Simulation summary

Compound & System & Functional & Remark & Energy released on binding 4 free H atoms at constant charge 0 [eV] & E$_{b}$ relative to 4 isolated H atoms (E$_{b}$ > 0 if bound), E$_{F}$ at the valence band maximum of Si [eV] & Binding energy relative to 4 atomic H (positive if bound), Fermi level at the center of the Si bandgap [eV] & Energy to remove 4 H atoms to the free-atom limit, Fermi level at the bottom of the Si conduction band [eV] \\
\hline
Si vacancy plus 4 H near the interface of SiO$_{2}$ on Si(001), structural model 2 & 2.7 Å deep in Si, measured from interface 1 & HISS & one site in one model; includes a wider rearrangement of the stack; not checked against measurements & 11.32 & 10.92 & 11.32 & 10.71 \\